Calculated properties

Formula, Space group, Case, Method, Remark, Result
monoclinic HfLi2Na2O4, C2/m, -, r2SCAN+D3(BJ)-ATM, -, average high-frequency dielectric constant 3.011; zero-frequency electronic refractive index (directional average) 1.735
rhombohedral CdIn2O6Sn, R3, uniaxially strained by +1.5% along [1-100], DFT-PBEsol, doubtful, average high-frequency dielectric constant 5.183; zero-frequency electronic refractive index (directional average) 2.277
monoclinic Br3Cd, C2, -, DFT-r2SCAN, doubtful: it relaxed to a cell whose proportions differ from the given one's by over 8%, average high-frequency dielectric constant 3.540; zero-frequency electronic refractive index (directional average) 1.881
orthorhombic ordered Sc0.25In0.5Al0.25N, Cmmm, -, DFT-PBEsol, doubtful, average high-frequency dielectric constant 8.662; zero-frequency electronic refractive index (directional average) 2.943
MgZnS2, Pna21, -, DFT-r2SCAN, -, average high-frequency dielectric constant 4.486; zero-frequency electronic refractive index (directional average) 2.118
RbC2O2, C2/m, -, HLE16, -, average high-frequency dielectric constant 2.269; zero-frequency electronic refractive index (directional average) 1.506
triclinic Cd2Mg3S6Zn, P1, -, DFT-r2SCAN, -, average high-frequency dielectric constant 4.528; zero-frequency electronic refractive index (directional average) 2.128
tetragonal LaO8V2Y, I-4m2, -, DFT-r2SCAN, -, average high-frequency dielectric constant 3.953; zero-frequency electronic refractive index (directional average) 1.988; signed birefringence (n_ε − n_ω) 0.196
orthorhombic KSSeTl, Ima2, -, DFT-PBEsol, doubtful, average high-frequency dielectric constant 6.961; zero-frequency electronic refractive index (directional average) 2.639
tetragonal CaN2O4Ta2Zn, I-42m, -, DFT-r2SCAN, -, average high-frequency dielectric constant 7.846; zero-frequency electronic refractive index (directional average) 2.801
monoclinic Ca2MgS2Te, C2/c, -, EV93, -, average high-frequency dielectric constant 5.463; zero-frequency electronic refractive index (directional average) 2.337
Mg2SbAsO6, Cmcm, -, DFT (LDA), -, average high-frequency dielectric constant 3.515; zero-frequency electronic refractive index (directional average) 1.875
cubic F6InTa, Fm-3m, -, DFT (LDA), -, average high-frequency dielectric constant 2.200; zero-frequency electronic refractive index (directional average) 1.483; signed birefringence (n_ε − n_ω) 0.000
monoclinic Br4HfI2Rb2, C2/m, "+2.4% uniaxial deformation along [010], cell otherwise fixed", N12, -, average high-frequency dielectric constant 3.373; zero-frequency electronic refractive index (directional average) 1.837
MgCd4Te5, R3m, -, DFT-PBEsol, doubtful, average high-frequency dielectric constant 8.139; zero-frequency electronic refractive index (directional average) 2.853
monoclinic AsF4K, C2, +1.5% (001) biaxial strain, DFT (LDA), -, average high-frequency dielectric constant 2.216; zero-frequency electronic refractive index (directional average) 1.489
monoclinic Ge4O9Sn, C2, -, DFT-r2SCAN, -, average high-frequency dielectric constant 3.731; zero-frequency electronic refractive index (directional average) 1.932
Ti2PtNiGe2, R3m, -, DFT-PBEsol, doubtful, average high-frequency dielectric constant 20.89; zero-frequency electronic refractive index (directional average) 4.571
monoclinic ordered Zn0.75Cd0.25S0.25Se0.5Te0.25, Cm, -, DFT-PBEsol, doubtful, average high-frequency dielectric constant 7.747; zero-frequency electronic refractive index (directional average) 2.783
tetragonal hafnium(IV) chloride, I41/amd, -, DFT-r2SCAN, -, average high-frequency dielectric constant 4.277; zero-frequency electronic refractive index (directional average) 2.068; signed birefringence (n_ε − n_ω) -0.151
tetragonal ordered CdSe0.5Te0.5, P-4m2, -, r2SCAN+D3(BJ)-ATM, doubtful, average high-frequency dielectric constant 7.129; zero-frequency electronic refractive index (directional average) 2.670
rhombohedral potassium bisulfide, R3m, -, DFT-r2SCAN, -, average high-frequency dielectric constant 2.715; zero-frequency electronic refractive index (directional average) 1.648; signed birefringence (n_ε − n_ω) -0.055
hexagonal CaClNSr, P63mc, -, DFT (LDA), -, average high-frequency dielectric constant 4.793; zero-frequency electronic refractive index (directional average) 2.189; signed birefringence (n_ε − n_ω) -0.108
rhombohedral CsInO2, R-3m, -, r2SCAN+D4, -, average high-frequency dielectric constant 4.200; zero-frequency electronic refractive index (directional average) 2.050; signed birefringence (n_ε − n_ω) -0.092
CaZn3SeTeS2, Pmm2, -, HLE16, -, average high-frequency dielectric constant 4.617; zero-frequency electronic refractive index (directional average) 2.149
monoclinic CLaO, C2/m, -, DFT-r2SCAN, -, average high-frequency dielectric constant 4.338; zero-frequency electronic refractive index (directional average) 2.083
monoclinic Ga2MgSe2Te2, C2, -, DFT-r2SCAN, -, average high-frequency dielectric constant 6.756; zero-frequency electronic refractive index (directional average) 2.599
rhombohedral AtCa2P, R-3m, -, r2SCAN+D3(BJ), -, average high-frequency dielectric constant 5.750; zero-frequency electronic refractive index (directional average) 2.398; signed birefringence (n_ε − n_ω) -0.041
trigonal Mg2Se5TeZn4, P3m1, -, DFT-PBEsol, doubtful, average high-frequency dielectric constant 6.682; zero-frequency electronic refractive index (directional average) 2.585
Li2AcBSe4, I-42m, -, DFT-PBEsol, doubtful, average high-frequency dielectric constant 6.875; zero-frequency electronic refractive index (directional average) 2.622
Na2LiTlI4, Cmmm, -, r2SCAN+D3(BJ), -, average high-frequency dielectric constant 3.985; zero-frequency electronic refractive index (directional average) 1.996
monoclinic Be3Hg2Se3Te2, Cm, -, DFT-r2SCAN, doubtful, average high-frequency dielectric constant 8.252; zero-frequency electronic refractive index (directional average) 2.873